Computed values

Task: estimate the HSE06 result for magnesium-site zinc in Mg2AgAlS4 [I-42m, no. 121] (sublattice concentration 1/10).
Answer: calculated widest DOS gap near the Fermi level EF 3.486 eV and calculated ε(lowest unoccupied) − ε(highest occupied) 3.486 eV

Task: estimate the HSEsol result for As substituting for Zn in ZnN6 [C2] (1 in 4) (remark: doubtful: the cell isn't fully relaxed).
Answer: calculated widest DOS gap near the Fermi level EF 1.837 eV, calculated ε(lowest unoccupied) − ε(highest occupied) 1.837 eV, total magnetization of the cell 1 μ_B and largest single-site spin moment (m_max) 0.249 μ_B

Task: estimate the HSE06 result for Sr4PbO5 [I4, no. 79].
Answer: calculated widest DOS gap near the Fermi level EF 3.749 eV and calculated ε(lowest unoccupied) − ε(highest occupied) 3.749 eV

Task: estimate the DSH result for magnesium-site zinc in Li2CaMgCl6 [R3, no. 146] (sublattice concentration 1/4).
Answer: calculated widest DOS gap near the Fermi level EF 8.414 eV and calculated ε(lowest unoccupied) − ε(highest occupied) 8.414 eV

Task: estimate the HISS result for a neutral vacancy on the titanium sublattice in a sheet of Hf2TiS6 (36 atoms/cell).
Answer: calculated widest DOS gap near the Fermi level EF 0.777 eV and largest single-site spin moment (m_max) 0.513 μ_B

Task: estimate the DD-r2SCANH result for a neutral O interstitial in Sr2CaPbTe4 [P2/m] (32-atom cell).
Answer: calculated widest DOS gap near the Fermi level EF 2.502 eV and calculated ε(lowest unoccupied) − ε(highest occupied) 2.502 eV

Task: estimate the TM result for FePSe [P21/c].
Answer: calculated widest DOS gap near the Fermi level EF 0.209 eV

Q: What does HSE06+D3(BJ) give for a neutral vacancy on the sulfur sublattice (site 3 of 5) in Hf5S5Se3Te2 [Cm, no. 8] (30 atoms/cell)?
A: The calculated widest DOS gap near the Fermi level EF is 0.591 eV and the calculated ε(lowest unoccupied) − ε(highest occupied) is 0.000 eV.

Q: What does HSE06 give for YScCu2O4 [P-3m1, no. 164]?
A: The calculated widest DOS gap near the Fermi level EF is 3.735 eV and the calculated ε(lowest unoccupied) − ε(highest occupied) is 3.735 eV.

Q: What does MS-PBEl give for a neutral sulfur-on-germanium antisite in Sn2GeS3Se3 [P3m1, no. 156] (36 atoms/cell)?
A: The calculated widest DOS gap near the Fermi level EF is 0.482 eV and the calculated ε(lowest unoccupied) − ε(highest occupied) is 0.482 eV.

Q: What does HSEsol give for a neutral vacancy on the oxygen sublattice (site 2 of 4) in NiAsO2 [P1, no. 1] (32 atoms/cell) (remark: not the ground state)?
A: The calculated widest DOS gap near the Fermi level EF is 1.501 eV, the calculated ε(lowest unoccupied) − ε(highest occupied) is 1.501 eV, the total magnetization of the cell is 8 μ_B and the largest single-site spin moment (m_max) is 1.704 μ_B.

Task: estimate the PBEsol result for indium-site manganese (6-fold site) in brownmillerite Sr2In2O5 (sublattice concentration 1/8) (remark: doubtful).
Answer: calculated widest DOS gap near the Fermi level EF 0.785 eV

Q: What does r2SCAN+D3(BJ) give for fluorine-site oxygen in Fr2NaRhF6 [Fm-3m, no. 225] (sublattice concentration 1/18)?
A: The calculated widest DOS gap near the Fermi level EF is 0.934 eV and the calculated ε(lowest unoccupied) − ε(highest occupied) is 0.000 eV.

Q: What does HSE06 give for Ca substituting for Ba in BaNiO3 [P63mc] (1 in 6)?
A: The calculated widest DOS gap near the Fermi level EF is 3.272 eV and the calculated ε(lowest unoccupied) − ε(highest occupied) is 3.272 eV.

Task: estimate the LDA result for Bi substituting for Se (site 3 of 3) in Mo4Se3Te5 [Pm] (1 in 6).
Answer: calculated widest DOS gap near the Fermi level EF 0.675 eV and calculated ε(lowest unoccupied) − ε(highest occupied) 0.000 eV

Task: estimate the r²SCAN result for Na substituting for Ga in chalcopyrite AgGaSe2 [I-42d] (1 in 10).
Answer: calculated widest DOS gap near the Fermi level EF 0.893 eV and calculated ε(lowest unoccupied) − ε(highest occupied) 0.000 eV
Experimentally, undoped AgGaSe2 (chalcopyrite, I-42d) has a band gap of 1.83 eV (300 K).